First-principles data

r2SCAN predicts that an O atom (bonded to 3 In; 3.45 Å from the defect) at an O vacancy holding one H (charge -1; as H on metal; the missing O was bonded to 2 In, 1 Ga and 1 Zn; nearest metals Ga at 1.7 Å, Zn at 2.6 Å, In at 2.6 Å, In at 3.0 Å and Zn at 3.4 Å) in low-density a-InGaZnO₄ (ρ = 4.75 g/cm³) (remark: such values missed their lab check; a learned potential made the glass; it may ionize in a larger cell; metals trap two of the electrons, and in HSE06 such forms are almost never as stable as charge +1; includes a lasting rearrangement of the glass) has an oxygen-17 quadrupolar coupling C_Q of 5.25 MHz and an EFG asymmetry parameter η of 0.67.